## CuAu-ordered InGaP₂, temperature: 300
Boltzmann equation in r2SCAN+rVV10 results
average lattice thermal conductivity at 300 K (r2SCAN+rVV10): 58.3 W m⁻¹ K⁻¹
lattice thermal conductivity along the least conductive direction at 300 K (BTE, r2SCAN): 50.80 W m⁻¹ K⁻¹
κph anisotropy ratio (max/min, 300 K, r2SCAN-BTE): 1.22
average phonon linewidth-to-frequency ratio at 300 K from the Boltzmann transport equation with r2SCAN: 0.26 %
Wigner coherence term as a fraction of the total lattice thermal conductivity at 300 K (r2SCAN, Boltzmann transport): 0.05 %

## BeSO4 (I-4), temperature: 300
Boltzmann equation in r2SCAN+rVV10 results
average lattice thermal conductivity at 300 K (r2SCAN+rVV10): 19.3 W m⁻¹ K⁻¹
lattice thermal conductivity along the least conductive direction at 300 K (BTE, r2SCAN): 17.62 W m⁻¹ K⁻¹
κph anisotropy ratio (max/min, 300 K, r2SCAN-BTE): 1.14
average phonon linewidth-to-frequency ratio at 300 K from the Boltzmann transport equation with r2SCAN: 1.01 %
Wigner coherence term as a fraction of the total lattice thermal conductivity at 300 K (r2SCAN, Boltzmann transport): 0.70 %

## Zn2InPS2 (Imm2), temperature: 300
Boltzmann equation in r2SCAN+rVV10 results
average lattice thermal conductivity at 300 K (r2SCAN+rVV10): 21.7 W m⁻¹ K⁻¹
lattice thermal conductivity along the least conductive direction at 300 K (BTE, r2SCAN): 20.56 W m⁻¹ K⁻¹
κph anisotropy ratio (max/min, 300 K, r2SCAN-BTE): 1.11
average phonon linewidth-to-frequency ratio at 300 K from the Boltzmann transport equation with r2SCAN: 1.60 %
Wigner coherence term as a fraction of the total lattice thermal conductivity at 300 K (r2SCAN, Boltzmann transport): 0.00 %

## GeSi₅ (#119), temperature: 300
Boltzmann equation in r2SCAN+rVV10 results
average lattice thermal conductivity at 300 K (r2SCAN+rVV10): 66.7 W m⁻¹ K⁻¹
lattice thermal conductivity along the least conductive direction at 300 K (BTE, r2SCAN): 50.58 W m⁻¹ K⁻¹
κph anisotropy ratio (max/min, 300 K, r2SCAN-BTE): 1.48
average phonon linewidth-to-frequency ratio at 300 K from the Boltzmann transport equation with r2SCAN: 0.30 %
Wigner coherence term as a fraction of the total lattice thermal conductivity at 300 K (r2SCAN, Boltzmann transport): 0.00 %

## CsVW2S6 (P-62m), temperature: 300
Boltzmann equation in r2SCAN+rVV10 results
average lattice thermal conductivity at 300 K (r2SCAN+rVV10): 7 W m⁻¹ K⁻¹
lattice thermal conductivity along the least conductive direction at 300 K (BTE, r2SCAN): 0.91 W m⁻¹ K⁻¹
κph anisotropy ratio (max/min, 300 K, r2SCAN-BTE): 10.94
average phonon linewidth-to-frequency ratio at 300 K from the Boltzmann transport equation with r2SCAN: 0.62 %
Wigner coherence term as a fraction of the total lattice thermal conductivity at 300 K (r2SCAN, Boltzmann transport): 0.59 %

## AlSb, temperature: 300
Boltzmann equation in r2SCAN+rVV10 results
average lattice thermal conductivity at 300 K (r2SCAN+rVV10): 56.2 W m⁻¹ K⁻¹
lattice thermal conductivity along the least conductive direction at 300 K (BTE, r2SCAN): 56.25 W m⁻¹ K⁻¹
κph anisotropy ratio (max/min, 300 K, r2SCAN-BTE): 1.00
average phonon linewidth-to-frequency ratio at 300 K from the Boltzmann transport equation with r2SCAN: 0.18 %
Wigner coherence term as a fraction of the total lattice thermal conductivity at 300 K (r2SCAN, Boltzmann transport): 0.57 %
experimental value: thermal conductivity = 0.56 W/(cm K) (zincblende, polycrystal, 300 K, large grain)

## GaGeAs (#156), temperature: 300
Boltzmann equation in r2SCAN+rVV10 results
average lattice thermal conductivity at 300 K (r2SCAN+rVV10): 40.2 W m⁻¹ K⁻¹
lattice thermal conductivity along the least conductive direction at 300 K (BTE, r2SCAN): 37.85 W m⁻¹ K⁻¹
κph anisotropy ratio (max/min, 300 K, r2SCAN-BTE): 1.09
average phonon linewidth-to-frequency ratio at 300 K from the Boltzmann transport equation with r2SCAN: 0.51 %
Wigner coherence term as a fraction of the total lattice thermal conductivity at 300 K (r2SCAN, Boltzmann transport): 0.40 %

## KMgBO₃ (#198), temperature: 300
Boltzmann equation in r2SCAN+rVV10 results
average lattice thermal conductivity at 300 K (r2SCAN+rVV10): 2.65 W m⁻¹ K⁻¹
lattice thermal conductivity along the least conductive direction at 300 K (BTE, r2SCAN): 2.65 W m⁻¹ K⁻¹
κph anisotropy ratio (max/min, 300 K, r2SCAN-BTE): 1.00
average phonon linewidth-to-frequency ratio at 300 K from the Boltzmann transport equation with r2SCAN: 2.80 %
Wigner coherence term as a fraction of the total lattice thermal conductivity at 300 K (r2SCAN, Boltzmann transport): 14.00 %

## Pt₂SiS₆ (#162), temperature: 300
Boltzmann equation in r2SCAN+rVV10 results
average lattice thermal conductivity at 300 K (r2SCAN+rVV10): 40.4 W m⁻¹ K⁻¹
lattice thermal conductivity along the least conductive direction at 300 K (BTE, r2SCAN): 3.11 W m⁻¹ K⁻¹
κph anisotropy ratio (max/min, 300 K, r2SCAN-BTE): 18.96
average phonon linewidth-to-frequency ratio at 300 K from the Boltzmann transport equation with r2SCAN: 0.35 %
Wigner coherence term as a fraction of the total lattice thermal conductivity at 300 K (r2SCAN, Boltzmann transport): 0.21 %

## BeSiS₃ (#136), temperature: 300
Boltzmann equation in r2SCAN+rVV10 results
average lattice thermal conductivity at 300 K (r2SCAN+rVV10): 18.7 W m⁻¹ K⁻¹
lattice thermal conductivity along the least conductive direction at 300 K (BTE, r2SCAN): 17.41 W m⁻¹ K⁻¹
κph anisotropy ratio (max/min, 300 K, r2SCAN-BTE): 1.22
average phonon linewidth-to-frequency ratio at 300 K from the Boltzmann transport equation with r2SCAN: 0.51 %
Wigner coherence term as a fraction of the total lattice thermal conductivity at 300 K (r2SCAN, Boltzmann transport): 1.25 %

## GaAlSb₂ (#115), temperature: 300
Boltzmann equation in r2SCAN+rVV10 results
average lattice thermal conductivity at 300 K (r2SCAN+rVV10): 42.3 W m⁻¹ K⁻¹
lattice thermal conductivity along the least conductive direction at 300 K (BTE, r2SCAN): 39.45 W m⁻¹ K⁻¹
κph anisotropy ratio (max/min, 300 K, r2SCAN-BTE): 1.11
average phonon linewidth-to-frequency ratio at 300 K from the Boltzmann transport equation with r2SCAN: 0.42 %
Wigner coherence term as a fraction of the total lattice thermal conductivity at 300 K (r2SCAN, Boltzmann transport): 0.10 %

## Be2SiAs2Te (I-4m2), temperature: 300
Boltzmann equation in r2SCAN+rVV10 results
average lattice thermal conductivity at 300 K (r2SCAN+rVV10): 77.6 W m⁻¹ K⁻¹
lattice thermal conductivity along the least conductive direction at 300 K (BTE, r2SCAN): 44.59 W m⁻¹ K⁻¹
κph anisotropy ratio (max/min, 300 K, r2SCAN-BTE): 2.11
average phonon linewidth-to-frequency ratio at 300 K from the Boltzmann transport equation with r2SCAN: 0.21 %
Wigner coherence term as a fraction of the total lattice thermal conductivity at 300 K (r2SCAN, Boltzmann transport): 0.06 %